Calculated properties

Q: What does DFT-HSE06 give for CaN3Ti2 (space group Immm)?
A: The volume is 11.7 Å³/atom.